DFT results

- Ti₈Ta (I4/mmm, No. 139), (110) surface, d_slab = 12.2 Å: vdW-DF-C09 (remark: doubtful: it includes the strain energy of another functional's geometry) surface formation energy 2.1 J/m^2
- BaSbO₂Cl (Cmcm, No. 63), (100) surface, d_slab = 11.6 Å: DFT-HSE06 surface formation energy 0.8 J/m^2
- Li₃ClI₂ (Imm2, No. 44), (100) surface, d_slab = 8.6 Å: DFT-r2SCAN surface formation energy 0.2 J/m^2
- BaYIn₂ (P4/mmm, No. 123), (110) surface, d_slab = 5.5 Å: DFT-r2SCAN surface formation energy 0.7 J/m^2
- Rh₂Ni₃ (R-3m, No. 166), (10-11) surface, d_slab = 8.9 Å: PET-OMat-S (machine-learned potential) surface formation energy 2.2 J/m^2
- YCuZn (P-62m, No. 189), (10-10) surface, d_slab = 18.3 Å: PET-MAD-S 1.6 (machine-learned potential) surface formation energy 1.5 J/m^2
- BaNiAuP (P4/nmm, No. 129), (101) surface, d_slab = 11.0 Å: DFT-PBEsol surface formation energy 0.8 J/m^2
- BeZnSn₂As₄ (I-4, No. 82), (100) surface, d_slab = 5.7 Å: r²SCAN+SOC (remark: doubtful: it includes the strain energy of another functional's geometry) surface formation energy 0.8 J/m^2
- UIr₂Ge₂ (P4/nmm, No. 129), (100) surface, d_slab = 8.3 Å: DFT-r2SCAN (remark: not the ground state; doubtful: it includes the strain energy of another functional's geometry) surface formation energy 1.4 J/m^2
- Ba₃LaAg₄ (P4/mmm, No. 123), (110) surface, d_slab = 13.9 Å: DFT-r2SCAN surface formation energy 0.5 J/m^2
- chalcopyrite BeGeN₂, (110) surface, d_slab = 8.9 Å: r²SCAN+SOC (remark: doubtful: it includes the strain energy of another functional's geometry) surface formation energy 2.3 J/m^2
- NbRhCoGa (F-43m, No. 216), (110) surface, d_slab = 4.3 Å: BEEF-vdW (remark: doubtful: it includes the strain energy of another functional's geometry) surface formation energy 1.7 J/m^2
- K₂MgH₃F (Immm, No. 71), (100) surface, d_slab = 9.9 Å: DFT-r2SCAN surface formation energy 0.4 J/m^2
- Y₂V₂O₇ (C2/m, No. 12), (110) surface, d_slab = 10.7 Å: MACE-MPA-0+D3(BJ) (machine-learned potential) surface formation energy 1.0 J/m^2
- Cu₂CdGeS₃Se (Cm, No. 8), (010) surface, d_slab = 11.7 Å: mBEEF (remark: doubtful: it includes the strain energy of another functional's geometry) surface formation energy 0.4 J/m^2
- Pd₆CuZn₂ (Fmmm, No. 69), (100) surface, d_slab = 8.0 Å: SOGGA (remark: doubtful: it includes the strain energy of another functional's geometry) surface formation energy 1.9 J/m^2
- YAgS₂ (C2/m, No. 12), (100) surface, d_slab = 13.0 Å: DFT-r2SCAN surface formation energy 0.4 J/m^2
- TaNiSi (P-62m, No. 189), (10-10) surface, d_slab = 10.6 Å: BEEF-vdW (remark: doubtful: it includes the strain energy of another functional's geometry) surface formation energy 2.8 J/m^2
- TaNi2Al5 (I4/mmm), (100) surface, 9.8 Å film: DFT-r2SCAN surface formation energy 1.9 J/m^2
- GaMoO₄F (P4/nmm, No. 129), (100) surface, d_slab = 13.6 Å: DFT (LDA) (remark: doubtful: it includes the strain energy of another functional's geometry) surface formation energy 0.6 J/m^2
- Mg2InBi (Pmmn), (100) surface, 10.6 Å film: DFT-r2SCAN (remark: doubtful: the cells may differ in a second way, such as a distortion that only some of them made, so their differences needn't come from the stated change) surface formation energy 0.3 J/m^2
- scheelite-type YVO4 (I41/a), (101) surface, 4.6 Å film: r²SCAN+rVV10 surface formation energy 1.0 J/m^2
- vacancy-ordered double perovskite K₂TiCl₆ (Fm-3m, No. 225), (111) surface, d_slab = 5.6 Å: DFT-PBEsol surface formation energy 0.1 J/m^2
- Sr₃Cr₂O₈ (C2, No. 5), (100) surface, d_slab = 12.9 Å: DFT-r2SCAN surface formation energy 0.7 J/m^2
- hexagonal Na3P (P63/mmc), (10-10) surface, 12.8 Å film: DFT-r2SCAN surface formation energy 0.9 J/m^2
- NiCu₃ (Pmmn, No. 59), (001) surface, d_slab = 8.6 Å: DFT-HSE06 (remark: doubtful: it includes the strain energy of another functional's geometry) surface formation energy 1.5 J/m^2
- SrLaAgSTe₂ (Cmcm, No. 63), (010) surface, d_slab = 7.2 Å: WC (remark: doubtful: it includes the strain energy of another functional's geometry) surface formation energy 0.6 J/m^2
- Pd₃AuSn₆ (R-3m, No. 166), (11-20) surface, d_slab = 8.8 Å: TM (remark: doubtful: it includes the strain energy of another functional's geometry) surface formation energy 0.9 J/m^2
- CaNi3Sb2 (C2/m), (100) surface, 7.1 Å film: DFT-PBEsol surface formation energy 1.2 J/m^2
- MgHgZnS3 (Imm2), (010) surface, 8.0 Å film: SCAN (remark: doubtful: it includes the strain energy of another functional's geometry) surface formation energy 0.5 J/m^2
- Mg2CuAl (P4mm), (110) surface, 6.4 Å film: OFR2 (remark: doubtful: it includes the strain energy of another functional's geometry) surface formation energy 0.9 J/m^2
- MnNiSn (P63/mmc), (11-20) surface, 8.6 Å film: MACE-MPA-0 (machine-learned potential) surface formation energy 1.1 J/m^2